First-principles data

| formula | space group | system | functional | remark | energy of substitution [eV] |
|---|---|---|---|---|---|
| Ca2MgO3 | P-3m1 | Cu substituting for Mg, 1 in 4 | MACE-MPA-0 (machine-learned potential) | - | 4.63 |
| NiMgCaGe2 | No. 119 | zirconium atom occupying a calcium lattice site (Zr_Ca), on 1 of 5 sublattice sites | GGA-PBEsol | - | 0.15 |
| ZrMoS4 | P-3m1 | Br substituting for S (site 4 of 4), 1 in 32 | rVV10 | - | 0.68 |
| Ga2Al4AsSb5 | C2 | Ge substituting for Sb (site 2 of 5), 1 in 15 | PET-MAD-S 1.6 (machine-learned potential) | - | 0.73 |
| Pt2Bi3Te | P-3 | Se substituting for Te, 1 in 6 | AM05 | doubtful: it includes the strain energy of another functional's geometry | 0.09 |
| Ni9Pt2Co | No. 123 | gallium atom occupying a platinum lattice site (Ga_Pt), on 1 of 8 sublattice sites | GGA-PBEsol | - | -0.93 |
| SnLa2CaN | No. 10 | carbon atom occupying a nitrogen lattice site (C_N), on 1 of 6 sublattice sites | r²SCAN+D3(BJ)-ATM | - | 2.67 |
| AlIn3Se6 | No. 8 | phosphorus atom occupying a selenium lattice site (P_Se) (site 2 of 6), on 1 of 18 sublattice sites | r²SCAN+rVV10 | - | 2.28 |
| Cd2Zn2S3Se | Amm2 | Hg substituting for Zn, 1 in 8 | r²SCAN | - | 1.43 |
| Ba5Ga5Sn | P-6m2 | Sr substituting for Ba (14-fold site), 1 in 15 | PET-OMAD-S (machine-learned potential) | - | 0.03 |
| K2SiP2 | No. 72 | indium atom occupying a silicon lattice site (In_Si), on 1 of 6 sublattice sites | vdW-DF-cx | doubtful: it includes the strain energy of another functional's geometry | 1.30 |
| B1 gallium nitride | - | beryllium atom occupying a gallium lattice site (Be_Ga), on 1 of 27 sublattice sites | r²SCAN | - | 0.45 |
| Cu4CsS3 | No. 123 | manganese atom occupying a copper lattice site (Mn_Cu), on 1 of 16 sublattice sites | GGA-PBEsol | - | -0.64 |
| AuPt3 | No. 65 | silver atom occupying a gold lattice site (Ag_Au), on 1 of 8 sublattice sites | MACE-MPA-0 (machine-learned potential) | - | -0.20 |
| Nb3Ca2O8 | No. 12 | tantalum atom occupying a niobium lattice site (Ta_Nb) (site 2 of 2), on 1 of 6 sublattice sites | r²SCAN | doubtful | -0.45 |
| Sn2Sb2Se5 | No. 164 | germanium atom occupying an antimony lattice site (Ge_Sb), on 1 of 8 sublattice sites | r²SCAN+rVV10 | - | 0.19 |
| Zn3BeSe4 | No. 160 | antimony atom occupying a selenium lattice site (Sb_Se) (site 4 of 4), on 1 of 16 sublattice sites | r²SCAN+D3(BJ) | - | 2.93 |
| ThSi2-type yttrium disilicide | No. 141 | germanium atom occupying a silicon lattice site (Ge_Si), on 1 of 20 sublattice sites | MACE-MPA-0 (machine-learned potential) | - | 0.22 |
| AlRuTi5C3 | No. 160 | silicon atom occupying a carbon lattice site (Si_C) (site 3 of 3), on 1 of 12 sublattice sites | GGA-PBEsol | - | 3.47 |
| NbCaO3 | No. 161 | sodium atom occupying a calcium lattice site (Na_Ca), on 1 of 6 sublattice sites | HSE | - | 0.65 |
| Li2ScMnS4 | P2/m | Cd substituting for Sc, 1 in 4 | PET-OMat-S (machine-learned potential) | - | 4.28 |
| Co6TiSi6 | No. 162 | antimony atom occupying a silicon lattice site (Sb_Si) (site 1 of 3), on 1 of 18 sublattice sites | PET-OMat-S (machine-learned potential) | - | 2.28 |
| Hg4CdTe5 | No. 8 | indium atom occupying a mercury lattice site (In_Hg) (site 2 of 2), on 1 of 12 sublattice sites | optB86b-vdW | doubtful: it includes the strain energy of another functional's geometry | -0.09 |
| Ga4In3ScN8 | No. 6 | arsenic atom occupying a nitrogen lattice site (As_N) (site 8 of 8), on 1 of 16 sublattice sites | r²SCAN | - | 1.31 |
| chalcopyrite cadmium germanium phosphide | - | nickel atom occupying a germanium lattice site (Ni_Ge), on 1 of 8 sublattice sites | LDA | doubtful: it includes the strain energy of another functional's geometry | 1.27 |
| ScSbSe2Te | No. 1 | tin atom occupying an antimony lattice site (Sn_Sb) (next to 6 Se), on 1 of 6 sublattice sites | r²SCAN+D3(BJ) | doubtful: it includes the strain energy of another functional's geometry | -0.18 |
| Cu5PdY6 | No. 65 | manganese atom occupying a copper lattice site (Mn_Cu) (site 2 of 3), on 1 of 15 sublattice sites | BEEF-vdW | doubtful: it includes the strain energy of another functional's geometry | 1.03 |
| Ag3Pt | No. 221 | scandium atom occupying a silver lattice site (Sc_Ag), on 1 of 24 sublattice sites | PET-OMAD-S (machine-learned potential) | - | -2.67 |
| TiNb2WC2 | Pm | O substituting for C (next to 5 Nb and 1 Ti), 1 in 8 | HSE | doubtful: it includes the strain energy of another functional's geometry | -2.38 |
| Al2BaS2Se2 | No. 66 | oxygen atom occupying a sulfur lattice site (O_S), on 1 of 8 sublattice sites | SevenNet-0 (machine-learned potential) | - | -1.89 |
| Ga3NAs2 | C2221 | Pb substituting for Ga (next to 2 N), 1 in 12 | PET-OMat-S (machine-learned potential) | - | 1.75 |
| BiTa3K4O12 | No. 229 | titanium atom occupying a tantalum lattice site (Ti_Ta), on 1 of 6 sublattice sites | r²SCAN+D3(BJ)-ATM | - | 2.56 |